{"compound": "Sc2WBiO8", "space_group": "Cmmm", "system": "(010) surface, 10.3 Å film", "method": "r2SCAN meta-GGA", "electron work function [eV]": 6.03}
{"compound": "Cs₂NiPo₂(010) surface", "space_group": "Immm, #71", "system": "12.6-Å-thick slab", "method": "r2SCAN+rVV10", "electron work function [eV]": 3.42}
{"compound": "Au₃GeSb(010) surface", "space_group": "P-1, #2", "system": "6.2-Å-thick slab", "method": "r2SCAN meta-GGA", "electron work function [eV]": 4.63}
{"compound": "Ir3Ni", "space_group": "P4/mmm", "system": "(110) surface, 5.7 Å film", "method": "DFT (PBEsol)", "electron work function [eV]": 5.44}